Calculated properties

| formula | system | method | remark | ionization potential (IP) [eV] |
|---|---|---|---|---|
| W$_2$S$_3$Se | two-dimensional structure, +1% uniaxial strain along a shortest lattice vector | PW91 | doubtful | 5.5 |
| KI | sheet, on the lattice of TlI | r²SCAN | - | 6.0 |
| TiSnS$_2$Se$_2$ | two-dimensional structure, on the lattice of HfSnS2Se2 | r²SCAN | - | 6.4 |
| CdMnCl$_4$ | two-dimensional structure, +1% uniaxial strain in its plane, at right angles to a shortest lattice vector | HSE06 | - | 7.8 |
| BiTeI | sheet, -0.75% biaxial strain in its plane | LDA | doubtful | 5.7 |
| Al$_2$SeS | two-dimensional structure, on the lattice of Ga2SeS | GGA-PBEsol | - | 6.0 |
| As | two-dimensional structure, +1% uniaxial strain in its plane, at right angles to a shortest lattice vector | HSE06 | - | 4.3 |
| VSeTe | two-dimensional structure, +3% uniaxial strain along a shortest lattice vector | GGA-PBEsol | - | 5.4 |
| Au$_2$SO$_4$ | two-dimensional structure | HSE03 | - | 6.5 |
| InGaTe2 | sheet | LDA | - | 5.6 |
| In$_2$TeSe | two-dimensional structure, -1% uniaxial strain in its plane, at right angles to a shortest lattice vector | HSE06 | doubtful | 5.7 |
| SnBiInSe$_4$ | two-dimensional structure | HSE03 | doubtful | 6.0 |
| WSTe | two-dimensional structure | HSE06 | doubtful | 4.7 |
| MoSSe | sheet | HSE03 | doubtful | 6.3 |
| Zn$_2$PBr | two-dimensional structure, +0.75% uniaxial strain along a shortest lattice vector | revPBE+SOC | doubtful | 4.1 |
| GeSe | two-dimensional structure, +1.5% biaxial strain in its plane | GGA-PBE | - | 5.1 |
| MoS$_2$ | two-dimensional structure, -2.4% biaxial strain in its plane | GGA-PBE | - | 5.8 |
| ScSbSe$_2$Te | two-dimensional structure, +2% biaxial strain in its plane | GGA-PBEsol | doubtful | 4.9 |
| SnS$_2$ | two-dimensional structure, +0.75% biaxial strain in its plane | LDA | - | 6.9 |
| CrOCl | two-dimensional structure | WC | - | 5.6 |
| CaGeBr5Cl | sheet | GGA-PBEsol | - | 7.2 |
| InGe2SbS5 | sheet, +1.2% biaxial strain in its plane | GGA-PBE | doubtful | 5.7 |
| PtTe$_2$ | two-dimensional structure | PBE0@PBE | - | 5.4 |
| Bi$_3$SbTe$_6$ | two-dimensional structure, -2.4% uniaxial strain along a shortest lattice vector | revPBE+D3(BJ) | - | 5.0 |
| SnPtSe$_4$ | two-dimensional structure | LDA | - | 5.6 |
| ZrPtS$_4$ | two-dimensional structure | GGA-PBE | - | 6.1 |
| Sb2AsPSe8 | sheet | GGA-PBEsol | - | 5.2 |
| Ga$_2$SeS | two-dimensional structure, +2% uniaxial strain along a shortest lattice vector, other dimensions held | PBE+D3(BJ) | doubtful | 5.8 |
| MoTe4Br | sheet | r²SCAN | - | 5.3 |
| HfW$_2$S$_3$Se$_3$ | two-dimensional structure, +0.5% biaxial strain in its plane | GGA-PBEsol | doubtful | 5.7 |
| ZrPtS$_2$Se$_2$ | two-dimensional structure, +1.5% uniaxial strain in its plane, at right angles to a shortest lattice vector | GGA-PBE | doubtful | 5.4 |
| MoTe2 | sheet, +4% biaxial strain in its plane | LDA | - | 5.3 |